First-principles data

Formula & Space group & Case & Theory & Remark & Result \\
\hline
Si3CSn2 & Cm & (010) surface, 3.8 Å film & DFT-r2SCAN & - & ionization potential (IP) 5.0 eV \\
Ag7Al & Fm-3m & Sn_{Al} defect, sublattice concentration 1/4 & MS-PBEl & - & DOS within ~0.4 eV of EF 0.249 states/eV per atom \\
Sr4CaZn & P4/mmm & - & DFT-PBEsol & - & DOS within ~0.4 eV of EF 1.137 states/eV per atom; Hill shear modulus 9.57 GPa; Hill Young's modulus EH 24.04 GPa; elastic constant C11 34.14 GPa; elastic constant C12 3.70 GPa; elastic constant C13 12.74 GPa \\
(001) TiV5W6 surface & Immm & 19.5 Å thick & DFT-PBEsol & - & surface energy per unit area 3.2 J/m2 \\
(010) Ge2Si2C surface & Cm & 3.6 Å thick & DFT-r2SCAN & - & average nearest-neighbor distance ⟨dNN⟩ 1.976 Å; slab thickness between the outermost nuclei 3.210 Å; shortest interatomic distance d_min 1.806 Å \\
(110) lithium cyanide surface & Pnma & 10.1 Å thick & PBEsol+D3 & doubtful: it includes the strain energy of another functional's geometry & surface energy per unit area 0.3 J/m2 \\
L12 TiPd3 & - & Co_{Pd} defect, sublattice concentration 1/24 & OFR2 & doubtful: it includes the strain energy of another functional's geometry & substitutional energy 0.6 eV \\
TaPd6Zn & P4/mmm & neutral Pd-on-Ta antisite, 32-atom cell & r2SCAN+SOC & - & DOS within ~0.4 eV of EF 0.686 states/eV per atom \\
BaCuCrTe3 & P21/m & (010) surface, 4.2 Å film & HISS & - & E_vac − E_CBM 4.9 eV \\
LaGa2Si2 & P-3m1 & - & PET-OMAD-S (machine-learned potential) & - & mean atomic volume 21 Å3/atom \\
B20 NiSi & P213 & Ru substituting for Si, 1 in 16 & DFT-HSE06 & - & DOS within ~0.4 eV of EF 0.258 states/eV per atom \\
LaCuAlSi2 & I-4m2 & - & DFT-PBEsol & - & elastic constant C33 144.1 GPa; elastic constant C44 40.63 GPa; Poisson's ratio (Hill) 0.299; isotropic aggregate VP 5.536 km s⁻¹; polycrystalline shear wave velocity 2.967 km s⁻¹; Debye temperature from elastic wave velocities 378.7 K \\
K2CdAsH & P2_1/m & - & DD-RSH-CAM & - & computed largest Eg near the Fermi energy 2.053 eV; computed electronic gap between occupied and empty levels 2.053 eV \\
TaCrAlC & P-6m2 & - & DFT-PBEsol & - & lowest Γ-point phonon frequency excluding acoustic modes (imaginary reported as negative) 71.65 1/cm \\
Sn4Se3S2 & Cm & - & MACE-MPA-0 (machine-learned potential) & - & ΔEf -0.4 eV/atom \\
MgB$_{7}$ & Imma & zinc replacing boron (site 1 of 5), 1 in 28 & LAK & doubtful: it includes the strain energy of another functional's geometry & substitutional energy 4.2 eV \\
(100) YRh2B2C surface & I4/mmm & 5.6 Å thick & r2SCAN+SOC & doubtful: it includes the strain energy of another functional's geometry & surface energy per unit area 2.1 J/m2 \\
Ti2PSe2 & R-3m & isolated sheet, 2-layer & HISS & doubtful & WF 5.4 eV \\
LaYCu2S2Te2 & Pc & - & PET-MAD-S 1.6+D3(BJ) (machine-learned potential) & - & bulk elastic modulus 67 GPa \\
Mg2ScCu & P4mm & neutral V_{Cu} defect, 32-atom simulation cell & DFT-r2SCAN & - & DOS within ~0.4 eV of EF 0.599 states/eV per atom \\
TaNi2Al5 & I4/mmm & - & optB88-vdW & - & DOS within ~0.4 eV of EF 0.308 states/eV per atom \\
Co2ZnSn4 & R-3m & (10-11) surface, 7.2 Å film & r2SCAN+rVV10 & - & WF 4.5 eV \\
Ta2Al & - & thin film exposing the (101) face, ~10 Å thick, outermost Al replaced by Ga & DFT-HSE06 & - & WF 4.1 eV \\
YNi3Zn2 & Cmmm & La_{Y} defect, sublattice concentration 1/6 & DFT-HSE06 & - & substitutional energy 0.3 eV \\